Simulation summary

crystal; symmetry; case; theory; remark; result
Al4Rh3Ru; Pmmm; neutral Vac_Al (next to 6 Al, 6 Rh and 2 Ru), relative to the pure elements, supercell of 32 atoms; r2SCAN+D3(BJ); -; formation energy 4.2 eV
Ga2IrZr; Cmcm; -; DFT (LDA); -; DOS within ~0.4 eV of EF 0.480 states/eV per atom
Sr2ZnO3; Immm; P substituting for O (next to 1 Zn), 1 in 15; DFT (r2SCAN); -; substitutional energy 5.5 eV
delafossite CuGaO2 (10-10) surface; R-3m; d_slab = 5.1 Å; vdW-DF2; doubtful: it includes the strain energy of another functional's geometry; surface energy σ 1.2 J/m^2
NaO3Ru; C2/m; -; PBEsol+DMFT; -; "highest long-lived on-site d-electron moment in the paramagnetic (PM) phase 0.373 Bohr magnetons; highest instantaneous on-site magnetic moment of the d electrons 1.724 Bohr magnetons; ratio of the quasiparticle effective mass to the band mass 1.403"
MoReS3Se; Cm; neutral S vacancy (site 3 of 6), 24-atom cell, from the pure elements; optB88-vdW; doubtful: it includes the strain energy of another functional's geometry; formation energy 1.8 eV
Te6Zr5; P-3m1; Br_Te (site 3 of 3), substituted fraction x = 1/18; optB86b-vdW; doubtful: it includes the strain energy of another functional's geometry; substitutional energy 0.0 eV
CuO6Ru2 (1 0 0) surface; P4_2/mnm; d_slab = 9.0 Å; DFT (r2SCAN); -; work function φ 6.3 eV
nevskite (BiSe); -; vanadium replacing bismuth (site 1 of 3), substituted fraction x = 1/18; r2SCAN+D3(BJ); doubtful: the moment doesn't fit the electron count, so bands are partly filled on this k-mesh; "total spin moment ms of the cell 2.576 Bohr magnetons; highest spin moment of any atom 2.428 Bohr magnetons"
AgPtY (0 1 0) surface; Cmcm; d_slab = 9.5 Å; DFT-PBEsol; -; surface energy σ 1.6 J/m^2
AsPdRu (1 1 0) surface; F-43m; d_slab = 12.1 Å; GAM; -; DOS within ~0.2 eV of EF 0.708 states/eV per atom
MgAg2TeSe4; Imma; In substituting for Mg, 1 in 4; r2SCAN+SOC; doubtful: it includes the strain energy of another functional's geometry; substitutional energy 1.1 eV
Nb2P3Ta; Cm; neutral Nb_Ta (site 2 of 2), 48-atom simulation cell; hybrid DFT (HSE06); -; calculated gap between the highest occupied and lowest unoccupied levels 0.000 eV
BiCoLa3 (1 0 0) surface; I4/mcm; d_slab = 3.7 Å; DFT (r2SCAN); -; work function φ 2.1 eV
Rb2SrSn2Se4; C2/m; (100) surface, 7.9 Å film; DFT-PBEsol; -; VBM depth below vacuum 4.7 eV
AsRuSb; P2_1/c; -; MACE-MPA-0 (machine-learned potential); without LO-TO splitting; ω_max(Γ) 230 cm-1
β-ZrSi; Cmcm; (100) surface, 11.2 Å film; BLYP; -; work function φ 3.6 eV
cryolite-type F6Na3Sc; -; Cd_Sc, substituted fraction x = 1/4; DFT-PBEsol; -; "total spin moment ms of the cell 1 Bohr magnetons; highest spin moment of any atom 0.200 Bohr magnetons"
InNa2Se4Y; P2/m; -; DFT (r2SCAN); -; atomic volume 25 Å3/atom
BaAlGa3O7; P63; -; hybrid DFT (HSE06); -; "mass per unit volume 5.410 g/cc; average nearest-neighbor distance 1.940 Å; unit-cell parameter a 5.022 Å; c-axis length 13.65 Å; average nearest-neighbor distance around Ga (CN = 4) 1.889 Å; average nearest-neighbor distance around Al (CN = 4) 1.909 Å"
2H-NbS2; -; Ni_Nb, substituted fraction x = 1/8; GFN1-xTB (tight binding); doubtful: it relaxed to a cell whose proportions differ from the given one's by over 8%; DOS within ~0.4 eV of EF 0.808 states/eV per atom
DyHg (1 1 0) surface; Pm-3m; d_slab = 7.8 Å; DFT (r2SCAN); doubtful: the cells may be in different spin or electronic states, so their differences needn't come from the stated change; surface energy σ 0.3 J/m^2
Lu2O5Ti (0 0 1) surface; Cmcm; d_slab = 15.4 Å; HSE03; -; calculated band-gap energy 4.1 eV
C2GeV4Zn; P-6m2; S_C, substituted fraction x = 1/8; DFT (LDA); doubtful: it includes the strain energy of another functional's geometry; substitutional energy 0.7 eV
Al6BGaN8; F-43m; -; PBE0; -; "calculated largest eigenvalue gap in the neighborhood of the Fermi level 5.182 eV; calculated gap between the highest occupied and lowest unoccupied levels 5.182 eV"
Sc3GaAlN5; Imm2; (010) surface, 8.8 Å film; DFT-PBEsol; -; surface energy σ 1.1 J/m^2
TlF; -; (010) film, about 9 Å thick; DFT-PBEsol; -; calculated band-gap energy 2.8 eV
Y2Cu2Ga; C2/c; (010) surface, 10.8 Å film; hybrid DFT (HSE06); -; work function φ 3.3 eV
Bi2F2OSr2Ti2 (1 0 0) surface; I4/mmm; d_slab = 8.1 Å; DFT (r2SCAN); -; "average nearest-neighbor distance 2.349 Å; slab thickness between the outermost nuclei 6.661 Å; min. internuclear distance 1.920 Å"
Cs3O4Pt; I4/mmm; N_O, substituted fraction x = 1/16; BEEF-vdW; doubtful: it includes the strain energy of another functional's geometry; substitutional energy 3.3 eV
O6Ta2V (11-20) surface; P-31m; d_slab = 5.2 Å; DFT-PBEsol; -; calculated band-gap energy 0.0 eV
RbSb2TlZn2 (11-20) surface; P-3m1; d_slab = 9.0 Å; hybrid DFT (HSE06); -; conduction band minimum below the vacuum level 3.0 eV